Calculated properties

1T-SnSe2 by DFT (r2SCAN) -> r2SCAN λ_ep at 0.05 e⁻/atom doping 0.38, Allen-Dynes logarithmic average frequency ω_ln for n-type doping of 0.05 carriers per atom, calculated with r2SCAN 13.5 meV, anisotropic T_c at a doping of 0.05 electrons per atom (r2SCAN) 0.4 K, r2SCAN superconducting transition temperature at a doping of 0.05 electrons per atom 0.4 K
SnS2 (space group R-3m) by DFT (r2SCAN) -> r2SCAN λ_ep at 0.05 e⁻/atom doping 0.47, Allen-Dynes logarithmic average frequency ω_ln for n-type doping of 0.05 carriers per atom, calculated with r2SCAN 21.6 meV, anisotropic T_c at a doping of 0.05 electrons per atom (r2SCAN) 2.1 K, r2SCAN superconducting transition temperature at a doping of 0.05 electrons per atom 2.1 K